DFT results

elemental ruthenium (P6₃/mmc), solute element In at the (0001)-oriented free surface, (011̄9) vicinal surface, no reconstruction, A/B step alternation, avg. terrace width 10.5 Å, B step (close-packed edge, triangular microfacet), 1 In per 8.1 Å of step length, In terrace adatom (fcc site) / PBEsol / z − z(unrelaxed terrace): 2.22 Å / d_min(In-Ru): 2.77 Å